DFT results

1. amorphous SiO2 with 4.1 OH per nm², band of the bend of OH bonded to Si (mixed with the motion of the slab's own bonds; Si-O stretch of OH bonded to Si; the 2nd highest in wavenumber of 3 such; one mode per cell) at the reacting site before the step O-H* + SiMe3(NMe2) → O-SiMe2(NMe2)* + CH4, 1.5 nm² cell: r2SCAN+rVV10 (remark: not checked against measurements; one small patch, and a learned potential made the glass; less sure, as it couples to atoms that were held) IR intensity per cell with the field normal to the surface 62 km/mol